Compound; Space group; Theory; Result
Cr8Tc; I4/mmm, no. 139; DFT (r2SCAN); magnetic moment 0.0 Bohr magnetons per atom
CePt3; Pm-3m; DFT (r2SCAN); "calculated density 16.90 g cm⁻³; formation energy ΔEcp relative to the most competing phases -34 meV/atom; cohesive energy Ec 6.26 eV per atom; density of states at the Fermi energy 0.51 per eV per atom"
PbPo; Fm-3m, no. 225; hybrid DFT (HSE06); E_f -0.3 eV per atom
HfBeSi; P6_3/mmc, no. 194; r²SCAN+rVV10; "charge-current spin polarization Pj (majority spin positive) 0.00 %; rms electron velocity at the Fermi level 6.14 10⁵ m/s; minimum directional plasma frequency 2.82 eV; resistivity–mean free path product 40.5 10⁻¹⁶ Ω m²; ρ × λ (best axis) 39.5 10⁻¹⁶ Ω m²; (ρλ)_max (worst axis) 41.0 10⁻¹⁶ Ω m²"
MgHgSe2; Pmn21; r²SCAN+rVV10; mean atomic volume 27 Å³ per atom
Tl2Mn3F8; R-3m; r²SCAN+U; "calculated density 5.18 g cm⁻³; formation energy ΔEcp relative to the most competing phases 67 meV/atom"
Sc3V2Si3; P6_3/mcm, no. 193; DFT (r2SCAN); magnetic moment 0.0 Bohr magnetons per atom
Al4V2O9; P-3c1, no. 165; HSE06, on the structure from r²SCAN+U, of the electrons alone, at long wavelengths; "refractive index from the HSE06 hybrid functional 1.933; optical birefringence from the HSE06 hybrid functional 0.047"